t-zirconia, +2% uniaxial strain along [001], other dimensions held / PET-MAD-S 1.6+D3(BJ) (machine-learned potential) / ΔE vs. the undeformed cell: 4.044 meV atom⁻¹ / uniaxial stress (tension positive): 5.580 GPa
Ba₃Lu₄O₉ (space group R3), +0.75% shear strain between [1-100] and [0001] / r2SCAN meta-GGA / ΔE vs. the undeformed cell: 0.126 meV atom⁻¹ / shear stress: 0.334 GPa
LiTlZrF₆ (space group P312), -1.5% biaxial strain in the (0001) plane / AM05 / ΔE vs. the undeformed cell: 1.101 meV atom⁻¹ / half-trace of the in-plane stress tensor (compression negative): -0.708 GPa
ordered Cs₀.₅Rb₀.₅LiZnO₂ (space group C222), +1% uniaxial strain along [001] / r2SCAN meta-GGA / ΔE vs. the undeformed cell: 0.529 meV atom⁻¹ / uniaxial stress (tension positive): 1.158 GPa